Computed values

(001)-oriented Pa2GeO6 surface (P-1, triclinic) / r2SCAN+rVV10 / specific surface energy: 0.26 J m-2
Nb4Pt4In3Ga (P-43m), (311) surface / PBEsol (remark: may be polar) / specific surface energy: 2.05 J m-2
Y3FeO6 (Cmc21), (110) surface / r²SCAN / specific surface energy: 1.11 J m-2
(101)-oriented GaAl2N3 surface (I-4m2, tetragonal) / r²SCAN (remark: may be polar) / specific surface energy: 3.04 J m-2
(10-1)-oriented Sr2PaN3 surface (C2/m, monoclinic) / r2SCAN+rVV10 / specific surface energy: 0.90 J m-2
CdGeN2 (Pna21), (110) surface / r²SCAN (remark: may be polar) / specific surface energy: 1.67 J m-2
(210)-oriented Zn2AlPN4 surface (Pc, monoclinic) / r²SCAN / specific surface energy: 2.13 J m-2
(111)-oriented Ba4Zn5As4O3 surface (Pmna, orthorhombic) / r²SCAN / specific surface energy: 0.74 J m-2